1. Ag3Ca6N in P2_1/c: r²SCAN Ag 4d electron count per atom (filled states) 9.9, occupied Ag 4d band center relative to the Fermi level -5.07 eV, N 2p electron count per atom (filled states) 4.9, occupied N 2p band center relative to the Fermi level -2.61 eV
2. SnV6As in Pm-3: r²SCAN As 4s electron count per atom (filled states) 1.5, occupied As 4s band center relative to the Fermi level -12.32 eV, As 4p electron count per atom (filled states) 3.8, occupied As 4p band center relative to the Fermi level -4.63 eV
3. RbCmPo2 in R-3m: r2SCAN+rVV10 Rb 4p electron count per atom (filled states) 6.0, Rb 4p-band center vs. VBM (occupied states) -11.31 eV, per-atom curium 6d orbital population (occupied states) 1.8, mean energy of filled Cm 6d states referenced to the top of the valence band -2.43 eV, per-atom curium 5f orbital population (occupied states) 7.1, mean energy of filled Cm 5f states referenced to the top of the valence band -3.45 eV
4. C13H14BClN4O4 in P-1: r2SCAN+rVV10 O 2p electron count per atom (filled states) 4.8, O 2p-band center vs. VBM (occupied states) -3.70 eV, N 2p electron count per atom (filled states) 3.4, N 2p-band center vs. VBM (occupied states) -5.46 eV, Cl 3p electron count per atom (filled states) 5.1, Cl 3p-band center vs. VBM (occupied states) -3.16 eV
5. Sc3Ga2Al in P4/mmm: r²SCAN Sc 3d electron count per atom (filled states) 2.0, occupied Sc 3d band center relative to the Fermi level -1.99 eV, Ga 4s electron count per atom (filled states) 1.2, occupied Ga 4s band center relative to the Fermi level -6.85 eV, Ga 4p electron count per atom (filled states) 2.4, occupied Ga 4p band center relative to the Fermi level -2.79 eV
6. RuY5Si2 in Pbam: r²SCAN Y 4d electron count per atom (filled states) 2.0, occupied Y 4d band center relative to the Fermi level -1.94 eV, Ru 4d electron count per atom (filled states) 7.6, occupied Ru 4d band center relative to the Fermi level -2.14 eV, Si 3p electron count per atom (filled states) 3.3, occupied Si 3p band center relative to the Fermi level -2.05 eV
7. Tl3SeF in P2_1/m: r2SCAN+rVV10 F 2p electron count per atom (filled states) 5.6, F 2p-band center vs. VBM (occupied states) -4.58 eV
8. Cu2MnGeTe4 in I-42m: r2SCAN+rVV10 Cu 3d electron count per atom (filled states) 9.8, Cu 3d-band center vs. VBM (occupied states) -2.43 eV, Mn 3d electron count per atom (filled states) 5.4, Mn 3d-band center vs. VBM (occupied states) -3.64 eV, Ge 4s electron count per atom (filled states) 1.5, Ge 4s-band center vs. VBM (occupied states) -9.68 eV
9. Ga3AuPd2Mg3 in P-62m: r²SCAN Ga 4p electron count per atom (filled states) 2.6, occupied Ga 4p band center relative to the Fermi level -3.29 eV
10. Ga8Zn2Ag in P-1: r²SCAN Ag 4d electron count per atom (filled states) 9.7, occupied Ag 4d band center relative to the Fermi level -5.51 eV, Zn 3d electron count per atom (filled states) 9.9, occupied Zn 3d band center relative to the Fermi level -7.88 eV, Ga 4s electron count per atom (filled states) 1.2, occupied Ga 4s band center relative to the Fermi level -5.92 eV
11. Zn22Mn3 in C2/m: r²SCAN Mn 3d electron count per atom (filled states) 6.0, occupied Mn 3d band center relative to the Fermi level -2.66 eV, Zn 3d electron count per atom (filled states) 10, occupied Zn 3d band center relative to the Fermi level -7.77 eV
12. Sn3Ga2Sr2 in C2/m: r²SCAN Sn 5p electron count per atom (filled states) 2.9, occupied Sn 5p band center relative to the Fermi level -2.57 eV
13. CoPtZnAl in F-43m: r²SCAN Co 3d electron count per atom (filled states) 8.0, occupied Co 3d band center relative to the Fermi level -1.94 eV, Pt 5d electron count per atom (filled states) 9.2, occupied Pt 5d band center relative to the Fermi level -4.19 eV, Zn 3d electron count per atom (filled states) 10, occupied Zn 3d band center relative to the Fermi level -7.55 eV
14. CuNaK4O2Se in P4/mmm: r2SCAN+rVV10 K 3p electron count per atom (filled states) 6.0, K 3p-band center vs. VBM (occupied states) -13.86 eV, Cu 3d electron count per atom (filled states) 9.5, Cu 3d-band center vs. VBM (occupied states) -1.86 eV, O 2p electron count per atom (filled states) 5.3, O 2p-band center vs. VBM (occupied states) -2.23 eV
15. Th3CeLa4N8 in R-3m: r²SCAN N 2p electron count per atom (filled states) 3.9, occupied N 2p band center relative to the Fermi level -2.94 eV
16. V2La2N5 in C2/m: r²SCAN N 2p electron count per atom (filled states) 4.0, occupied N 2p band center relative to the Fermi level -3.90 eV